Formula & Symmetry & System & Method & Remark & Computed band gap [eV] \\
\hline
BaCuMnSe3 & Cmcm & (110) surface, 7.6 Å film & HSE06 hybrid DFT & doubtful & 0.28 \\